DFT results

With vdW-DF2, we obtain for an Ag-for-Pd substitution in CsCl-type LiPd (1/16 substitution) a DOS near EF (about ±0.4 eV) of 0.254 states/eV per atom.
Calculations on orthorhombic Hf4Tl2Sn in Cmmm, #65 with DFT (PBE) yield a DOS near EF (about ±0.4 eV) of 0.440 states/eV per atom.
Calculations on In substituting for Sn (next to 4 Ge) in Sn2GeSi in P3m1 (1 in 16) with DFT (PBEsol) yield a DOS near EF (about ±0.4 eV) of 0.155 states/eV per atom.
With DFT (PBEsol), we obtain for Ti5CN4 in R-3m a DOS near EF (about ±0.4 eV) of 0.373 states/eV per atom.